Computed values

Crystal; Space group; System; Method; Shortest F–Al bond length, q = +2 [Å]; off-centre displacement of the F atom at charge +2 [Å]; Shortest F–Al bond length, q = 0 [Å]; off-centre displacement of the F atom at charge 0 [Å]; Shortest F–Al bond length, q = -2 [Å]; off-centre displacement of the F atom at charge -2 [Å]
luzonite Ga₀.₇₅Al₀.₂₅As; P4̄3m; F_{As}, an ordered alloy; DD-RSH-CAM; 1.72; 0.61; 1.77; 1.21; 1.68; 1.19